DFT results

According to PET-MAD-S 1.6 (machine-learned potential), zinc blende gallium phosphide in F-43m ([110]–[001] shear strain: +3%) has an energy relative to the unstrained structure of 3.613 meV per atom and a shearing stress (τ) of 1.919 GPa.
At the PET-OMat-S (machine-learned potential) level, ScAlGa2N4 in Pm ([001]–[100] shear strain: +1.8%) shows an energy relative to the unstrained structure of 1.041 meV per atom and a shearing stress (τ) of 1.482 GPa.
According to DFT (PBEsol), rock-salt GeSe in Fm-3m (-1.5% biaxial strain in the (001) plane) has an energy relative to the unstrained structure of 6.306 meV per atom and a mean in-plane stress σ∥ (positive = tensile) of -3.201 GPa.
At the DFT (PBEsol) level, kesterite CZTSe (biaxial ε∥ = +1%, (001) plane) shows an energy relative to the unstrained structure of 0.632 meV per atom and a mean in-plane stress σ∥ (positive = tensile) of 0.632 GPa.
At the PET-OMat-S (machine-learned potential) level, PbSb2O6-type SrSb2O6 in P-31m (-3.6% biaxial strain in the (0001) plane, other dimensions held) shows an energy relative to the unstrained structure of 40.92 meV per atom and a mean in-plane stress σ∥ (positive = tensile) of -13.03 GPa.
According to MACE-MPA-0 (machine-learned potential), NbV3O8 in P2/m ([100]–[010] shear strain: +2.4%) has an energy relative to the unstrained structure of 1.563 meV per atom and a shearing stress (τ) of 1.891 GPa.
At the PET-OMat-S+D3(BJ) (machine-learned potential) level, CdZnP2S6 in C2 (biaxial ε∥ = +1%, (001) plane) shows an energy relative to the unstrained structure of 1.690 meV per atom and a mean in-plane stress σ∥ (positive = tensile) of 1.283 GPa.
At the PBE+D3(BJ) level, Cd2Hg2STe3 in Pm (biaxial ε∥ = +2.4%, (100) plane) shows an energy relative to the unstrained structure of 3.589 meV per atom and a mean in-plane stress σ∥ (positive = tensile) of 0.711 GPa.
At the DFT (PBEsol) level, anatase-type tin dioxide (+2.4% biaxial strain parallel to (001), zero out-of-plane strain) shows an energy relative to the unstrained structure of 15.44 meV per atom and a mean in-plane stress σ∥ (positive = tensile) of 7.353 GPa.
According to PET-OMAD-S (machine-learned potential), IrCu2Al3 in Cmmm (biaxial ε∥ = +3.6%, (001) plane) has an energy relative to the unstrained structure of 16.04 meV per atom and a mean in-plane stress σ∥ (positive = tensile) of 5.589 GPa.
At the PET-OMat-S (machine-learned potential) level, TaW3Mo2 in Amm2 (+2.25% shear strain between [100] and [001]) shows an energy relative to the unstrained structure of 2.560 meV per atom and a shearing stress (τ) of 2.259 GPa.
According to PW91, wurtzite gallium arsenide in P63mc (uniaxial strain ∥ [0001]: +1.5%) has an energy relative to the unstrained structure of 1.988 meV per atom and a longitudinal stress in uniaxial tension (+) or compression (−) of 1.868 GPa.
At the PET-OMat-S (machine-learned potential) level, thallium iodide (TlI) in Fm-3m (biaxial ε∥ = -0.5%, (001) plane) shows an energy relative to the unstrained structure of 0.255 meV per atom and a mean in-plane stress σ∥ (positive = tensile) of -0.183 GPa.
At the PET-OMat-S (machine-learned potential) level, NiAgCu4Al2 in R3m (-0.8% uniaxial strain along [11-20]) shows an energy relative to the unstrained structure of 0.102 meV per atom and a longitudinal stress in uniaxial tension (+) or compression (−) of -0.279 GPa.
At the GFN1-xTB (tight binding) level, In4As3P in P-43m (biaxial ε∥ = +2.4%, (001) plane) shows an energy relative to the unstrained structure of 4.697 meV per atom and a mean in-plane stress σ∥ (positive = tensile) of 1.153 GPa.
According to GFN1-xTB (tight binding), GaAlP2 in R3m (biaxial ε∥ = -2.25%, (11-20) plane) has an energy relative to the unstrained structure of 10.01 meV per atom and a mean in-plane stress σ∥ (positive = tensile) of -3.355 GPa.
According to DFT (PBE), CdZn5S6 in Cm (biaxial ε∥ = +1.6%, (100) plane) has an energy relative to the unstrained structure of 3.596 meV per atom and a mean in-plane stress σ∥ (positive = tensile) of 1.805 GPa.
According to PET-OMat-S (machine-learned potential), corundum-type rhodium(III) oxide (+3% biaxial strain parallel to (0001), zero out-of-plane strain) has an energy relative to the unstrained structure of 28.43 meV per atom and a mean in-plane stress σ∥ (positive = tensile) of 13.04 GPa.
At the DFT (PBE) level, CdZn2S3 in Imm2 (+1% biaxial strain parallel to (100), zero out-of-plane strain) shows an energy relative to the unstrained structure of 1.671 meV per atom and a mean in-plane stress σ∥ (positive = tensile) of 1.450 GPa.
According to DFT (PBEsol), a two-dimensional (2D) nanosheet of cadmium chloride (CdCl2) (+1.6% in-plane biaxial strain) has an energy relative to the unstrained structure of 1.915 meV per atom and an average in-plane stress (tensile positive) of 0.622 N/m.
At the DFT (PBEsol) level, Sc2In2AlN5 in C2/m (-0.75% uniaxial strain along [010]) shows an energy relative to the unstrained structure of 0.713 meV per atom and a longitudinal stress in uniaxial tension (+) or compression (−) of -2.558 GPa.
At the PET-OMAD-S (machine-learned potential) level, ZnAl in R-3m (+3% biaxial strain in the (0001) plane, other dimensions held) shows an energy relative to the unstrained structure of 12.14 meV per atom and a mean in-plane stress σ∥ (positive = tensile) of 3.760 GPa.
At the EAM (force field) level, TaWCo6 in P-6m2 (uniaxial strain ∥ [11-20]: +1.2%) shows an energy relative to the unstrained structure of -2.760 meV per atom and a longitudinal stress in uniaxial tension (+) or compression (−) of -3.212 GPa.
At the rigid-ion Morse (force field) level, Ba2ZrTiO6 in P4/mmm (biaxial ε∥ = +1%, (100) plane) shows an energy relative to the unstrained structure of 2.910 meV per atom and a mean in-plane stress σ∥ (positive = tensile) of 3.327 GPa.